{"compound": "hexagonal MnRhP", "space_group": "#189", "method": "SevenNet-l3i5 (machine-learned potential)", "formation enthalpy [eV atom⁻¹]": -0.53}
{"compound": "layered perovskite K2MnF4", "method": "rSCAN", "remark": "doubtful: it includes the strain energy of another functional's geometry", "formation enthalpy [eV atom⁻¹]": -3.00}
{"compound": "cubic CaCd", "space_group": "#227", "method": "rVV10", "remark": "doubtful: it includes the strain energy of another functional's geometry", "formation enthalpy [eV atom⁻¹]": -0.24}
{"compound": "orthorhombic CsKPdSe2", "space_group": "#44", "method": "r2SCAN", "formation enthalpy [eV atom⁻¹]": -1.04}
{"compound": "tetragonal CoNi2In3", "space_group": "#123", "method": "LAK", "remark": "doubtful: it includes the strain energy of another functional's geometry", "formation enthalpy [eV atom⁻¹]": 0.07}
{"compound": "La2Y3LuO9", "space_group": "P3m1", "method": "PBEsol", "formation enthalpy [eV atom⁻¹]": -3.56}
{"compound": "hexagonal Zr5AlC2", "space_group": "#187", "method": "revTPSS", "remark": "doubtful: it includes the strain energy of another functional's geometry", "formation enthalpy [eV atom⁻¹]": -0.65}
{"compound": "tetragonal TiSiO4", "space_group": "#119", "method": "r2SCAN", "formation enthalpy [eV atom⁻¹]": -3.06}
{"compound": "orthorhombic YCo2B2", "space_group": "#70", "method": "MACE-MPA-0 (machine-learned potential)", "formation enthalpy [eV atom⁻¹]": -0.51}
{"compound": "monoclinic CrPd2Ag6", "space_group": "#12", "method": "MACE-MPA-0 (machine-learned potential)", "formation enthalpy [eV atom⁻¹]": 0.03}
{"compound": "tetragonal HfMoN2", "space_group": "#123", "method": "RPA@PBEsol", "remark": "doubtful: it includes the strain energy of another functional's geometry", "formation enthalpy [eV atom⁻¹]": -0.92}
{"compound": "tetragonal ordered Ta0.8Nb0.2W", "space_group": "#123", "method": "r2SCAN", "formation enthalpy [eV atom⁻¹]": -0.09}